AlW electrode on a-SiO2 by r²SCAN (remark: a learned potential made the glass) => Φm,eff 3.979 eV, metal work function after separation from the dielectric 4.269 eV, W_sep (unrelaxed) 0.782 J m-2